compound & case & theory & remark & result \\
\hline
SiHCl* dissociation to SiCl* + H* at the (0001) surface of cobalt & - & r²SCAN+rVV10//rev-vdW-DF2 & not checked against measurements & ΔE_rxn (species adsorbed separately) -0.49 eV \\
Mo(CO)5(ads) → Mo(CO)4(ads) + CO(ads) on Mo(321) & - & RPBE//rev-vdW-DF2 & this method puts whole depositions too far uphill & ΔE_rxn (species adsorbed separately) -1.04 eV \\
a-Si3N4 with 4.3 NH2/nm² and 4.3 NH/nm² & reaction [C5HF6O2]* + MoCl5 → Cl* + [C5HF6O2]MoCl4 at a full inhibitor layer of hexafluoroacetylacetone (enol) (bound by Hhfac + NH2* → C5HO2F6* + NH3; 1.7 per nm²), less one molecule per cell,, simulation cell cross-section 1.16 nm² & HSE06-D3(BJ)//r²SCAN+rVV10 & not checked against measurements; its edge-sharing tetrahedra may be unusually reactive; one patch of a glass that a learned potential made; other bonds change too; the slab has a lower form & ΔE_rxn (separated reactants → separated products) -0.15 eV \\
OH-terminated amorphous HfO2 (6.7 OH nm⁻²) & reaction [C5H7O2]* + HfCp2Cl2 → Cl* + [C5H7O2]Hf(C5H5)2Cl* (HfCp2Cl2 = dichlorobis(cyclopentadienyl)hafnium) at a full inhibitor layer of acetylacetone (enol) (bound by Hacac + OH* → C5H7O2* + H2O; 3.3 per nm²), simulation cell cross-section 1.19 nm² & ωB97M-V//r²SCAN+rVV10 & not checked against measurements; one patch of a glass that a learned potential made & energy of the adsorbed products relative to the separated reactants -0.08 eV \\
bare (100) face of TiN & reaction HfCp(NMe2)3 → C11H22HfN3* + H* (by C-H scission, with the H going to the surface's N; HfCp(NMe2)3 = (cyclopentadienyl)tris(dimethylamido)hafnium), simulation cell cross-section 1.16 nm² & rev-vdW-DF2//r²SCAN+rVV10 & not checked against measurements & adsorbed-product state energy with respect to the isolated reactants (with annealing of the surface) -0.63 eV \\
the reaction Ti(N(CH3)2)2(C2H5)Cl* + H* → Ti(N(CH3)2)2Cl* + C2H6* on Al-terminated Al3Ti(110) & - & optB88-vdW//rev-vdW-DF2 & this method puts whole depositions too far uphill & ΔE_rxn (species adsorbed separately) -0.77 eV \\
splitting of surface-bound SiCl3OC(CH3)(CHC(CH3)(O)) into surface-bound acac and SiCl3 fragments on the CoSi2(111) slab terminated by silicon & acac: acetylacetonate & RPBE//rev-vdW-DF2 & not checked against measurements; a lower, chelated state may have been missed & ΔE_rxn (species adsorbed separately) -0.64 eV \\
dissociation AlH(acac)* → AlH* + acac* on the Al/Sc-terminated Al3Sc(111) surface & acac: acetylacetonate & optB88-vdW//rev-vdW-DF2 & this method puts whole depositions too far uphill & ΔE_rxn (species adsorbed separately) 0.13 eV \\